Computed values

La3Au4Si2 (space group C2/m, #12); DFT-r2SCAN; Si 3p orbital occupancy per atom 3.2; occupied Si 3p band centre relative to E_F -2.48 eV
C10H10Cl2N2O8 (space group P21/c); r²SCAN+rVV10; N 2p orbital occupancy per atom 3.5; band center ε_2p − E_VBM of occupied N states -6.44 eV; Cl 3p orbital occupancy per atom 1.4; band center ε_3p − E_VBM of occupied Cl states -7.07 eV
C2H3F2NO (space group P21/c); r²SCAN+rVV10; C 2p orbital occupancy per atom 1.9; band center ε_2p − E_VBM of occupied C states -6.05 eV; H 1s orbital occupancy per atom 0.5; band center ε_1s − E_VBM of occupied H states -6.34 eV; O 2p orbital occupancy per atom 4.7; band center ε_2p − E_VBM of occupied O states -2.43 eV
CaMg3Ni (space group Cmmm); DFT-r2SCAN; Ni 3d orbital occupancy per atom 9.2; occupied Ni 3d band centre relative to E_F -1.43 eV
Rb2Ag2CaBr6 (space group C2/m, #12); r²SCAN+rVV10; Rb 4p orbital occupancy per atom 6.0; band center ε_4p − E_VBM of occupied Rb states -9.83 eV; Ag 4d orbital occupancy per atom 9.9; band center ε_4d − E_VBM of occupied Ag states -2.39 eV; Br 4p orbital occupancy per atom 5.7; band center ε_4p − E_VBM of occupied Br states -1.82 eV
anti-Th3P4-type La4Sb3; r²SCAN+rVV10; Sb 5p orbital occupancy per atom 3.6; occupied Sb 5p band centre relative to E_F -2.55 eV
Cr5CoRh6 (space group Immm, #71); DFT-r2SCAN; Cr 3d orbital occupancy per atom 4.9; occupied Cr 3d band centre relative to E_F -1.99 eV; Co 3d orbital occupancy per atom 7.6; occupied Co 3d band centre relative to E_F -2.92 eV; Rh 4d orbital occupancy per atom 8.3; occupied Rh 4d band centre relative to E_F -2.88 eV
Ir2InB2 (space group I4/mmm, #139); DFT-r2SCAN; Ir 5d orbital occupancy per atom 7.8; occupied Ir 5d band centre relative to E_F -4.13 eV; In 5s orbital occupancy per atom 1.0; occupied In 5s band centre relative to E_F -7.39 eV; In 5p orbital occupancy per atom 2.3; occupied In 5p band centre relative to E_F -4.62 eV
Y2RhAl8 (space group P4/mmm, #123); DFT-r2SCAN; Y 4d orbital occupancy per atom 2.7; occupied Y 4d band centre relative to E_F -2.54 eV; Rh 4d orbital occupancy per atom 8.5; occupied Rh 4d band centre relative to E_F -3.53 eV; Al 3p orbital occupancy per atom 2.0; occupied Al 3p band centre relative to E_F -3.34 eV
C5H2BrI2N (space group Pnma, #62); r²SCAN+rVV10; I 5p orbital occupancy per atom 4.8; band center ε_5p − E_VBM of occupied I states -1.55 eV; Br 4p orbital occupancy per atom 5.0; band center ε_4p − E_VBM of occupied Br states -2.55 eV
Ba2Pt2Ge (space group C2/c, #15); DFT-r2SCAN; Ge 4p orbital occupancy per atom 3.4; occupied Ge 4p band centre relative to E_F -2.91 eV
Ba2NbO3N (space group Immm, #71); DFT-r2SCAN; Ba 5p orbital occupancy per atom 5.9; band center ε_5p − E_VBM of occupied Ba states -12.07 eV; Nb 4d orbital occupancy per atom 2.7; band center ε_4d − E_VBM of occupied Nb states -4.03 eV; O 2p orbital occupancy per atom 5.1; band center ε_2p − E_VBM of occupied O states -3.23 eV
Rb4CuHg3F12 (space group I4/mmm); r²SCAN+U; F 2p orbital occupancy per atom 5.7; band center ε_2p − E_VBM of occupied F states -3.20 eV
C15H14InNOS (space group P-1, #2); r²SCAN+rVV10; S 3p orbital occupancy per atom 3.8; band center ε_3p − E_VBM of occupied S states -3.95 eV
Cs2TlUCl6 (space group Pmmn, #59); r²SCAN+U; Cs 5p orbital occupancy per atom 6.0; band center ε_5p − E_VBM of occupied Cs states -9.48 eV; Tl 6s orbital occupancy per atom 1.9; band center ε_6s − E_VBM of occupied Tl states -5.34 eV; Tl 6p orbital occupancy per atom 0.7; U 6d orbital occupancy per atom 1.7
PbMo3(BO3)4 (space group C2); r²SCAN+U; B 2p orbital occupancy per atom 1.0; band center ε_2p − E_VBM of occupied B states -5.94 eV; O 2p orbital occupancy per atom 4.9; band center ε_2p − E_VBM of occupied O states -4.37 eV
Rh5Zn2InB2 (space group P4/mbm); DFT-r2SCAN; Rh 4d orbital occupancy per atom 8.4; occupied Rh 4d band centre relative to E_F -2.80 eV; Zn 3d orbital occupancy per atom 10; occupied Zn 3d band centre relative to E_F -7.19 eV; In 5s orbital occupancy per atom 1.1; occupied In 5s band centre relative to E_F -6.80 eV
LuCuSn (space group P63/mmc, #194); DFT-r2SCAN; Lu 5d orbital occupancy per atom 2.2; occupied Lu 5d band centre relative to E_F -2.75 eV; Lu 4f orbital occupancy per atom 14; occupied Lu 4f band centre relative to E_F -5.42 eV; Cu 3d orbital occupancy per atom 9.7; occupied Cu 3d band centre relative to E_F -3.33 eV
Sc5Ni2Ga5 (space group C2/m); DFT-r2SCAN; Ga 4p orbital occupancy per atom 2.6; occupied Ga 4p band centre relative to E_F -2.51 eV
Ni2RuPd (space group P4/mmm, #123); DFT-r2SCAN; Ni 3d orbital occupancy per atom 8.8; occupied Ni 3d band centre relative to E_F -1.93 eV; Ru 4d orbital occupancy per atom 7.2; occupied Ru 4d band centre relative to E_F -3.39 eV; Pd 4d orbital occupancy per atom 9.3; occupied Pd 4d band centre relative to E_F -3.28 eV
KCuCrF6 (space group Pnma, #62); r²SCAN+U; K 3p orbital occupancy per atom 6.0; band center ε_3p − E_VBM of occupied K states -11.35 eV; Cu 3d orbital occupancy per atom 9.1; band center ε_3d − E_VBM of occupied Cu states -3.60 eV; Cr 3d orbital occupancy per atom 3.9; band center ε_3d − E_VBM of occupied Cr states -2.13 eV
Ba6As2NSe (space group P21/c, #14); r²SCAN+rVV10; Ba 5p orbital occupancy per atom 6.0; occupied Ba 5p band centre relative to E_F -14.26 eV; As 4s orbital occupancy per atom 1.8; occupied As 4s band centre relative to E_F -10.04 eV; As 4p orbital occupancy per atom 4.8; occupied As 4p band centre relative to E_F -2.08 eV
SrCaCoF6 (space group P-31c, #163); r²SCAN+U; Co 3d orbital occupancy per atom 7.1; band center ε_3d − E_VBM of occupied Co states -2.06 eV; F 2p orbital occupancy per atom 5.8; band center ε_2p − E_VBM of occupied F states -3.50 eV
Sr3AgIn3 (space group C2/m, #12); DFT-r2SCAN; Ag 4d orbital occupancy per atom 9.8; occupied Ag 4d band centre relative to E_F -5.02 eV; In 5s orbital occupancy per atom 1.5; occupied In 5s band centre relative to E_F -5.16 eV; In 5p orbital occupancy per atom 2.8; occupied In 5p band centre relative to E_F -1.47 eV